First-principles data

| formula | system | theory | remark | segregation energy at the most stable site, relative to a substitutional site in bulk Mo (negative = favorable segregation) [eV] |
|---|---|---|---|---|
| Cu at the Σ7 (321)[-111] symmetric tilt grain boundary in bcc Mo | one solute atom per 0.93 nm² | r2SCAN meta-GGA | this method missed its lab check | -1.02 |